- NiAl(110) (clean surface), Cl atom (bonded to Al and 2 Ni of the surface) of reacted MoOCl4 (split into Cl3MoO (on Al and Ni) and Cl (on Al and Ni)), areal coverage of 1.08 per square nanometer: PBEsol ΔSCF on r²SCAN+rVV10 geometries (remark: its lab check passed, but had no case like this; other products may be lower) Cl 2p3/2 binding energy (referenced to the Fermi level, calibrated to one measured line) 199.00 eV
- bare Mo(110) surface, Cl atom (in Cl3Si; bonded to Si) of the adsorbed product of the step SiCl4 → SiCl3* + Cl*, areal coverage of 0.89 per square nanometer: PBEsol ΔSCF on r²SCAN+rVV10 geometries (remark: its lab check passed, but had no case like this; the product may have lower forms; a charge-transfer final state, so the main line may lie higher) Cl 2p3/2 binding energy (referenced to the Fermi level, calibrated to one measured line) 199.23 eV
- H-terminated 4H-SiC(0001) (one H per surface Si), Cl atom (in Cl3Hf; bonded to Hf; Cl-Hf 2.33 Å) of the adsorbed product of the step Si-H* + HfCl4 → Si-HfCl3* + HCl, areal coverage of 1.02 per square nanometer: PBEsol ΔSCF on r²SCAN+rVV10 geometries (remark: its lab check passed, but had no case like this; the product may have lower forms) binding energy Eb of the chlorine 2p3/2 level with respect to the vacuum level of the surface without adsorbates (calibrated to one measured line) 204.11 eV
- bare Cu(111) surface, Cl atom (bonded to Hf) of intact adsorbed HfCl4, areal coverage of 1.14 per square nanometer: PBEsol ΔSCF on r²SCAN+rVV10 geometries (remark: its lab check passed, but had no case like this) Cl 2p3/2 binding energy (referenced to the Fermi level, calibrated to one measured line) 198.47 eV
- a-InGaZnO4 (6.9 OH/nm²), Cl atom (bonded to Ta; Cl-Ta 2.29 Å; one of 2 alike) of intact adsorbed TaCl5, areal coverage of 0.86 per square nanometer: PBEsol ΔSCF on r²SCAN+rVV10 geometries (remark: its lab check passed, but had no case like this; one small patch, and a learned potential made the glass; the surface is metastable, as it has a lower form; at best metastable, as a reacted form is lower; a bond of the surface opens) binding energy Eb of the chlorine 2p3/2 level with respect to the vacuum level of the surface without adsorbates (calibrated to one measured line) 203.94 eV
- bare CoSi2(111), ending in a Si-Co-Si trilayer, Cl atom (bonded to Si and Co of the surface) of reacted TaCl5 (split into Cl3Ta (on Co and Si), Cl (on Si) and Cl (on Co and Si)), coverage 0.91 per nm²: r²SCAN ΔSCF on r²SCAN+rVV10 geometries (remark: its lab check passed, but had no case like this; other products may be lower) Cl 2p3/2 binding energy (referenced to the Fermi level, calibrated to one measured line) 198.71 eV
- TiN(100) (clean surface), Cl atom (bonded to Zr, and to Ti of the surface; one of 4 alike) of intact adsorbed ZrCl4, areal coverage of 0.86 per square nanometer: RPBE ΔSCF on r²SCAN+rVV10 geometries (remark: its lab check passed, but had no case like this) Cl 2p3/2 binding energy (referenced to the Fermi level, calibrated to one measured line) 199.39 eV
- TiN(001)/amorphous HfO2/TiN(001) with an excess of 5.2 O atoms nm⁻², added Cl atom (bonded to 1 Ti at 2.42 Å and 2 Hf at 2.76 to 2.99 Å; 2.3 Å into the amorphous HfO2 from the electrode's outer plane) at Cl on O's site (2.3 Å into the amorphous HfO2 from the electrode's outer plane) in a stack: LAK ΔSCF on r²SCAN geometries (remark: atoms' shifts narrowly missed their lab check; one small model of the interface; the stack has a lower, rebuilt form; the oxide's binding energies are probably too high) Cl 2p3/2 binding energy relative to the Fermi level, calibrated to one measured line 198.56 eV
- amorphous Al2O3 with a surface fluorine density of 7.2 nm⁻², Cl atom (bonded to Ta, and to Al of the surface; Cl-Ta 2.72 Å, Cl-surface Al 2.31 Å) of intact adsorbed TaCl5, areal coverage of 0.90 per square nanometer: HSE06 ΔSCF on r²SCAN+rVV10 geometries (remark: its lab check passed, but had no case like this; one small patch, and a learned potential made the glass; the surface is metastable, as it has a lower form; a bond of the surface opens) binding energy Eb of the chlorine 2p3/2 level with respect to the vacuum level of the surface without adsorbates (calibrated to one measured line) 205.35 eV
- gaseous tin tetrachloride (SnCl4), Cl atom (bonded to Sn; one of 4 alike), isolated gas-phase molecule: RPBE ΔSCF on r²SCAN+rVV10 geometries Cl 2p3/2 binding energy (referenced to the vacuum level, calibrated to one measured line) 206.16 eV, Cl 2p3/2 core-level shift with respect to H-bound Cl in gaseous HCl -1.23 eV
- bare Si(100), with buckled dimers (p(2×2)), Cl atom (bonded to Si of the surface) of reacted SiCl2 (split into ClSi (on Si) and Cl (on Si)), coverage 0.85 per nm²: PBEsol ΔSCF on r²SCAN+rVV10 geometries (remark: its lab check passed, but had no case like this; other products may be lower) binding energy Eb of the chlorine 2p3/2 level with respect to the vacuum level of the surface without adsorbates (calibrated to one measured line) 203.96 eV
- bare RuAl(110), Cl atom (bonded to W) of intact adsorbed WOCl4, coverage 1.00 per nm²: RPBE ΔSCF on r²SCAN+rVV10 geometries (remark: its lab check passed, but had no case like this; at best metastable, as a reacted form is lower; a charge-transfer final state, so the main line may lie higher) Cl 2p3/2 binding energy (referenced to the Fermi level, calibrated to one measured line) 197.99 eV
- bare Ir(111) surface, Cl atom (in BCl2; bonded to B) of reacted BCl3 (split into BCl2 (on Ir) and Cl (on Ir)), areal coverage of 0.98 per square nanometer: RPBE ΔSCF on r²SCAN+rVV10 geometries (remark: its lab check passed, but had no case like this; other products may be lower) Cl 2p3/2 binding energy (referenced to the Fermi level, calibrated to one measured line) 199.21 eV
- hydroxylated m-HfO2(-111) with terminal and bridging OH coverages of 2.3 and 2.3 nm⁻², Cl atom (bonded to Mo) of intact adsorbed MoO2Cl2, areal coverage of 0.76 per square nanometer: r²SCAN ΔSCF on r²SCAN+rVV10 geometries (remark: its lab check passed, but had no case like this) binding energy Eb of the chlorine 2p3/2 level with respect to the vacuum level of the surface without adsorbates (calibrated to one measured line) 204.04 eV
- bare Co(0001) surface, Cl atom (bonded to Mo) of intact adsorbed MoO2Cl2, areal coverage of 1.19 per square nanometer: PBEsol ΔSCF on r²SCAN+rVV10 geometries (remark: its lab check passed, but had no case like this; partly dissociated, with a bond stretched by over 18%; at best metastable, as a reacted form is lower) Cl 2p3/2 binding energy (referenced to the Fermi level, calibrated to one measured line) 198.11 eV
- β-Si3N4(0001) slab terminated by 6.0 NH2 and 6.0 NH per square nanometer of surface, Cl atom (bonded to Zr) of intact adsorbed ZrCl4, areal coverage of 0.67 per square nanometer: r²SCAN ΔSCF on r²SCAN+rVV10 geometries (remark: its lab check passed, but had no case like this; less sure, as electrons probably drifted into a level that the hole pulls down) binding energy Eb of the chlorine 2p3/2 level with respect to the vacuum level of the surface without adsorbates (calibrated to one measured line) 202.89 eV